crystal  space group  system  functional  remark  result
Cr2GaC  R-3m  -  PBEsol+DMFT  -  highest long-lived on-site d-electron moment in the paramagnetic (PM) phase 0.530 μB; largest instantaneous d-shell moment m_inst 1.988 μB
Ag4CuAuN2Te8  P-4  -  PET-MAD-S 1.6 (machine-learned potential)  -  highest zone-center phonon frequency of the computed cell 410.6 cm⁻¹
WSTe  R3m  freestanding sheet, layer count 2  PBEsol+D3(BJ)+SOC  doubtful: the gap is so narrow that the bands may be crossed or inverted  calculated energy gap 0.03 eV
Sb2SeTe2  P21/m  freestanding sheet, layer number N = 1  HSE06+D3  -  cleavage energy E_cl 0.24 J m-2